Computed values

| Crystal | Symmetry | Case | Functional | Result | experiment |
|---|---|---|---|---|---|
| MnH2F4 | Fdd2 | - | r²SCAN+U | net moment 0.00 μB per atom | - |
| NaVO2F2 | P21 | - | GGA-PBE | density 2.94 g/cm³; energy above competing phases -56 meV/atom; cohesive energy 5.11 eV/atom | - |
| Sr3La2Hf3O12 | P1 | - | HSE06 hybrid DFT | calculated band gap 5.26 eV | - |
| TlNi4S4 | Cmmm | - | GGA-PBE | energy of formation -0.33 eV per atom | - |
| SrMnP2 | Amm2 | - | r2SCAN meta-GGA | energy of formation -0.98 eV per atom | - |
| BaPb2F6 | P4mm | - | HSE06 hybrid DFT | calculated band gap 4.94 eV | - |
| Zr5GaGe3 | Cmcm | - | r2SCAN meta-GGA | volume 19.2 Å³ per atom | - |
| CsNaLa3F11 | P1 | - | GGA-PBE | energy of formation -3.74 eV per atom | - |
| orthorhombic LiMgN | - | - | AFQMC on cohesion (against r²SCAN+rVV10) | correction by AFQMC to the cohesive energy -0.07 eV per atom | - |
| ordered TlBr0.25Cl0.75 | Pmmm | - | HSE06 hybrid DFT | calculated least direct gap 2.47 eV | - |
| calcium-ferrite-type CaCo2O4 | - | - | r²SCAN+U | bulk modulus 216 GPa | - |
| V2O2(SO4)3 | C2 | element: Li | r²SCAN+U+rVV10 | mean binding energy of Li in the voids 4.66 eV per atom; mean voltage on filling with Li 4.66 V; swelling on filling with Li -2.3 %; Li atoms taken up per formula unit 1; energy above rivals once filled with Li 27 meV per atom | - |
| Ba2CuTa3O10 | P4/mmm | - | r²SCAN+rVV10 | net moment 0.00 μB per atom | - |
| CrAsO3 | R-3 | - | r²SCAN+U | calculated least direct gap 3.12 eV | - |
| RbSr2InBr6 | Pmn21 | - | r²SCAN+rVV10 | volume 36.1 Å³ per atom | - |
| FeF3 | Im-3 | - | HSE06 hybrid DFT | calculated least direct gap 5.56 eV; density 3.33 g/cm³ | FeF3 (D0_12, R-3c): density = 3.52 g/cm³ |